HfAuZnIn in F-43m / WC / density of states within about 0.2 eV of the Fermi level: 0.297 states/eV per atom
PbHg3S2Te2 in Amm2 / PET-OMAD-S (machine-learned potential) / shear modulus (Hill average): 13.00 GPa / Young's modulus (Hill average): 35.35 GPa / Poisson's ratio (Hill average): 0.359 / longitudinal speed of sound in a polycrystal: 2.754 km/s / transverse speed of sound in a polycrystal: 1.291 km/s / elastic Debye temperature: 139.2 K
PtPbS2Se2 in Imm2 / DFT (PBEsol) / bulk modulus: 32 GPa
W4NbC5 in Amm2 / r2SCAN+SOC / formation energy: -0.21 eV per atom
AgCsC2 in P42/mmc / DFT-LDA (remark: doubtful: it includes the strain energy of another functional's geometry) / formation energy: 0.49 eV per atom
Lu3GeSe2 in Immm, on the lattice of Sc3GeSe2 / DFT (PBEsol) (remark: without LO-TO splitting) / highest zone-center phonon frequency: 237 cm⁻¹
silicon(IV) oxide (SiO2) in I-4 / HSE06 hybrid DFT / lattice constant a: 8.789 Å / lattice constant c: 5.064 Å / density: 2.040 g/cm³ / mean distance to the nearest neighbour: 1.608 Å [measured: SiO2 (hexagonal quartz-like): density = 2.65 g/cm³]
Zr3Si5 in P-62m / MACE-MPA-0 (machine-learned potential) (remark: without LO-TO splitting) / highest zone-center phonon frequency: 398 cm⁻¹